DFT results

Compound, Space group, System, Theory, Remark, Result, lab value
ThSc₂Hf₆, No. 12, no spin, DFT-r2SCAN, -, ΔH_f 0.07 eV per atom, -
Zr₂WO₇, No. 2, -, DFT-PBE, -, ΔH_f -2.87 eV per atom, -
Nb₆O₁₃, No. 12, no spin, DFT-r2SCAN, -, mean atomic volume 13.7 Å³/atom, -
rock-salt GaN, Fm-3m, -, "r2SCAN, on the structure from r2SCANh", -, optical relative permittivity at the r²SCAN level 7.21, GaN (P63mc): electronic permittivity = 5.35
TaMnSi, No. 189, -, DFT-PBE, -, net magnetization 0.10 μB per atom, -
Rb₂LiAuI₆, No. 139, -, r2SCAN+rVV10, -, net magnetization 0.00 μB per atom, -
Pr₂Zn₃, No. 71, -, DFT-PBE, 4f moments left out, net magnetization 0.00 μB per atom, -
NbCo₂Pt, No. 123, -, r2SCAN+rVV10, -, largest local moment 0.81 Bohr magnetons; spontaneous magnetization 0.21 T; magnitude of the spin polarization at the Fermi level 58 %; FM stabilisation energy against the most favourable competing order 17 meV per magnetic atom, -